First-principles data

When the gas-phase reaction GaF → Ga + F is calculated with ωB97M(2)//PBE0-D3(BJ) (remark: not checked against measurements), the ΔH<sub>diss</sub>(298 K) of the bond is 581.3 kJ/mol.
When the gas-phase reaction IrCl → Ir + Cl is calculated with PBE0-D3(BJ) (remark: not checked against measurements; spin-orbit coupling is treated only roughly), the ΔH<sub>diss</sub>(298 K) of the bond is 339.8 kJ/mol and the ΔS of reaction at T = 298 K and p = 1 bar is 102 J/(mol K).
We ran PBE0-D3(BJ) on the gas-phase reaction SiMe3(OiPr) → SiMe3 + OiPr (remark: not checked against measurements) and found that its ΔH<sub>diss</sub>(298 K) of the bond is 468.1 kJ/mol and its ΔS of reaction at T = 298 K and p = 1 bar is 184 J/(mol K).
When the gas-phase reaction TaCl4(OMe) → TaCl3(OMe) + Cl is calculated with PBE0-D3(BJ), the ΔH<sub>diss</sub>(298 K) of the bond is 378.7 kJ/mol and the ΔS of reaction at T = 298 K and p = 1 bar is 148 J/(mol K).
We ran PBE0-D3(BJ) on the gas-phase reaction Y(iPr-fmd)3 → Y(iPr-fmd)2 + iPr-fmd (iPr-fmd: N,N'-diisopropylformamidinato) (remark: not checked against measurements; the functionals disagree widely) and found that its ΔH<sub>diss</sub>(298 K) of the bond is 492.5 kJ/mol and its ΔS of reaction at T = 298 K and p = 1 bar is 253 J/(mol K).
We ran r2SCAN-D4//PBE0-D3(BJ) on the gas-phase reaction PtF6 → PtF5 + F (remark: not checked against measurements; the functionals disagree widely; spin-orbit coupling is treated only roughly) and found that its ΔH<sub>diss</sub>(298 K) of the bond is 271.7 kJ/mol.
When the gas-phase reaction TaMe2 → TaMe + Me is calculated with PBE0-D3(BJ) (remark: a ground state's spin is unsure), the ΔH<sub>diss</sub>(298 K) of the bond is 306.2 kJ/mol and the ΔS of reaction at T = 298 K and p = 1 bar is 135 J/(mol K).
We ran ωB97M-V//PBE0-D3(BJ) in PySCF on the gas-phase reaction PHMe2 → PMe2 + H and found that its ΔH<sub>diss</sub>(298 K) of the bond is 336.6 kJ/mol.
We ran r2SCAN-D4//PBE0-D3(BJ) on the gas-phase reaction Pd(tfac)2 → Pd(tfac) + tfac (tfac: trifluoroacetylacetonato) (remark: not checked against measurements) and found that its ΔH<sub>diss</sub>(298 K) of the bond is 370.6 kJ/mol.
When the gas-phase reaction SiH3(OH) → SiH3 + OH is calculated with ωB97M(2)//PBE0-D3(BJ) (remark: not checked against measurements), the ΔH<sub>diss</sub>(298 K) of the bond is 515.6 kJ/mol.
When the gas-phase reaction ZrF(OMe)3 → ZrF(OMe)2 + OMe is calculated with ωB97M-V//PBE0-D3(BJ) (remark: not checked against measurements), the ΔH<sub>diss</sub>(298 K) of the bond is 472.2 kJ/mol, the Gibbs free energy change of the reaction at 298 K and 1 bar is 415 kJ/mol, the Gibbs free energy change of the reaction at 500 K and 1 bar is 373 kJ/mol and the Gibbs free energy change of the reaction at 700 K and 1 bar is 332 kJ/mol.
We ran ωB97M(2)//PBE0-D3(BJ) on the gas-phase reaction Al(nacnac)3 → Al(nacnac)2 + nacnac (nacnac: N,N'-dimethyl-2,4-pentanediiminato) (remark: not checked against measurements; the program warned about an electronic state) and found that its ΔH<sub>diss</sub>(298 K) of the bond is 365.4 kJ/mol.
When the gas-phase reaction InF2Cl → InF2 + Cl is calculated with r2SCAN-D4//PBE0-D3(BJ) (remark: not checked against measurements), the ΔH<sub>diss</sub>(298 K) of the bond is 345.9 kJ/mol.
We ran PBE0-D3(BJ) on the gas-phase reaction LaCp2(SH) → LaCp2 + SH (remark: not checked against measurements) and found that its ΔH<sub>diss</sub>(298 K) of the bond is 388.8 kJ/mol and its ΔS of reaction at T = 298 K and p = 1 bar is 123 J/(mol K).
We ran CCSD(T)//PBE0-D3(BJ) on the gas-phase reaction IrCp(CO)(PF3) → IrCp(PF3) + CO (remark: not checked against measurements) and found that its ΔH<sub>diss</sub>(298 K) of the bond is 293.5 kJ/mol.
We ran CCSD(T)//PBE0-D3(BJ) on the gas-phase reaction Pd(PF3)2 → Pd(PF3) + PF3 (remark: not checked against measurements) and found that its ΔH<sub>diss</sub>(298 K) of the bond is 122.4 kJ/mol.